DFT results

[rev-vdW-DF2] 60°-aligned MoS2 (bottom)/WS2 (top) heterobilayer with stacking order AbA-CbC, planes listed from the bottom, A/B/C for anions, layers strained to share one in-plane unit cell, doped via symmetric top and back gates, Fermi-Dirac smearing of 300 K, atomic coordinates frozen (remark: not checked against measurements): carrier fraction in layer 1 (counted from the bottom) at 3×10¹³ cm⁻² hole doping = 0.44, carrier fraction in layer 2 (counted from the bottom) at 3×10¹³ cm⁻² hole doping = 0.56, carrier fraction in layer 1 (counted from the bottom) at 1×10¹³ cm⁻² hole doping = 0.43, carrier fraction in layer 2 (counted from the bottom) at 1×10¹³ cm⁻² hole doping = 0.57, carrier fraction in layer 1 (counted from the bottom) at 0.3×10¹³ cm⁻² hole doping = 0.42, carrier fraction in layer 2 (counted from the bottom) at 0.3×10¹³ cm⁻² hole doping = 0.58
[rev-vdW-DF2] a 4-layer stack of WS2 in AbA BcB CaC AbA stacking, sites lettered from the bottom, anions in capitals, doped by two symmetric gates, carriers at 300 K, atoms held fixed (remark: not checked against measurements): carrier fraction in layer 1 (counted from the bottom) at 3×10¹³ cm⁻² hole doping = 0.12, carrier fraction in layer 2 (counted from the bottom) at 3×10¹³ cm⁻² hole doping = 0.28, carrier fraction in layer 3 (counted from the bottom) at 3×10¹³ cm⁻² hole doping = 0.37, carrier fraction in layer 4 (counted from the bottom) at 3×10¹³ cm⁻² hole doping = 0.23, carrier fraction in layer 1 (counted from the bottom) at 1×10¹³ cm⁻² hole doping = 0.06, carrier fraction in layer 2 (counted from the bottom) at 1×10¹³ cm⁻² hole doping = 0.29